Compound & Case & Functional & Remark & Reaction barrier with respect to the adsorbed initial state [eV] & ΔETS (vs. separated reactants) [eV] \\
\hline
(101) surface of α-cristobalite SiO2 with 4.9 Q³ silanols per nm² & reaction In-O-H* + SiH3(NiPr2) → In-O-SiH3* + HNiPr2 (next cycle's ligand exchange; following O-H* + InMe3 → O-InMe2* + CH4 and then O-InMe2* + H2O → O-InMe(OH)* + CH4 and then O-InMe(OH)* + H2O → O-In(OH)2* + CH4; the grafted In is bonded to one O and one OH of the surface), simulation box cross-sectional area: 1.63 nm2 & rev-vdW-DF2//r2SCAN+rVV10 & r2SCAN+rVV10 missed its lab check on barriers; a barrierless path may exist; a lower path may exist; the starting surface has a lower form & 0.04 & -0.48 \\